Calculated properties

Q: What does DFT (r2SCAN) give for the Σ27 (115)[1-10] symmetric tilt grain boundary in diamond-cubic C (remark: a lower structure may exist)?
A: The nearest-neighbor C-C distance is 1.50 Å.

Task: estimate the DFT (r2SCAN) result for the (31-44) twin boundary in WC-type WC.
Answer: nearest-neighbor C-C distance (shortest) 1.58 Å, d_min(C-W) 2.11 Å and nearest-neighbor W-W distance (shortest) 2.56 Å

Q: What does DFT (r2SCAN) give for the Σ43 (335)[1-10] symmetric tilt grain boundary in rock-salt TiC?
A: The nearest-neighbor C-C distance (shortest) is 1.42 Å, the d_min(C-Ti) is 2.01 Å and the nearest-neighbor Ti-Ti distance (shortest) is 2.75 Å.

Task: estimate the DFT (r2SCAN) result for the Σ59 (553)[1-10] symmetric tilt grain boundary in rock-salt TaC.
Answer: nearest-neighbor C-C distance (shortest) 1.46 Å, d_min(C-Ta) 2.09 Å and nearest-neighbor Ta-Ta distance (shortest) 2.63 Å